Simulation summary

crystal, symmetry, functional, elastic stiffness constant C44 [GPa], ν_H, polycrystalline longitudinal sound velocity [km s⁻¹], polycrystalline transverse sound velocity [km s⁻¹], Debye temperature (elastic) [K]
Mg4Pt2PdIn, "R-3m, no. 166", PET-OMat-S (machine-learned potential), 24.77, 0.366, 3.830, 1.763, 228.6